## near-interface Ge_Ga in an a-Al$_2$O$_3$/a-InGa$_3$Zn$_2$O$_8$ stack, layer: amorphous InGa$_3$Zn$_2$O$_8$, distance from interface 1: 0.6 Å, bonded atoms: 4 O
HISS results
remark: one site in one model; one charge is only metastable; the same calculation in HSE06 missed its lab check
(+1/0) charge transition level above the a-InGa$_3$Zn$_2$O$_8$ VBM: 4.86 eV